The (11-20) surface of Mg2YPd4Al (space group R-3m) (11.3 Å film) was studied in r2SCAN+D3(BJ), where its E_vac − E_F equals 3.94 eV.

Within r²SCAN, a sheet of MoReS3Te (space group Pm) (5 layers) (remark: doubtful) is found to have an E_vac − E_F of 3.88 eV.

Within vdW-DF-C09, LaFeCoB2(100) surface (space group No. 119) (film 7.3 angstroms in thickness) is found to have an E_vac − E_F of 3.74 eV.

The (110) surface of Ni2CuAl (space group Pmmm) (10.3 Å film) was studied in optPBE-vdW, where its E_vac − E_F equals 4.97 eV.

Within r²SCAN, Pd5Zn2Si(100) surface (space group No. 55) (film 10.7 angstroms in thickness) is found to have an E_vac − E_F of 4.45 eV.

Within r2SCAN+SOC, the (001) face of Np (neptunium) (space group No. 62) (film 5.9 angstroms in thickness) is found to have an E_vac − E_F of 2.87 eV.

Within GGA-PBEsol, GdPtP(11-20) surface (space group No. 187) (film 10.3 angstroms in thickness) is found to have an E_vac − E_F of 4.01 eV.

A (100) film of FeCo4Ge (about 15 Å thick (on the ordered crystal's own axes), with Pt for the outermost Co) was studied in SOGGA, where its E_vac − E_F equals 5.12 eV.

Within GGA-PBEsol, a slab model of the (110) surface of ZrNi2Ga (approximately 8 Å thick, with In on the outermost Ga sites) is found to have an E_vac − E_F of 3.95 eV.

Within vdW-DF-cx, the (001) surface of SrMgAg (space group Pnma) (8.8 Å film) is found to have an E_vac − E_F of 1.60 eV.

Within HSE, Y5CS5(100) surface (space group No. 12) (film 11.5 angstroms in thickness) is found to have an E_vac − E_F of 3.13 eV.

Within GGA-PBEsol, Sr2PtZn(010) surface (space group No. 11) (film 4.4 angstroms in thickness) is found to have an E_vac − E_F of 2.68 eV.

The (110) surface of TiPdZn2 (space group F-43m) (10.8 Å film) was studied in GGA-PBEsol, where its E_vac − E_F equals 4.39 eV.

Within r²SCAN, tetragonal Heusler FeRh2Sn(100) surface (film 4.1 angstroms in thickness) is found to have an E_vac − E_F of 4.46 eV.

Within EV93, rutile-type iridium oxide(101) surface (film 5.2 angstroms in thickness) is found to have an E_vac − E_F of 4.66 eV.

Within HSE12s, a slab model of the (001) surface of In2Se (indium(I) selenide) (approximately 9 Å thick, with Tl on the outermost In sites) is found to have an E_vac − E_F of 3.21 eV.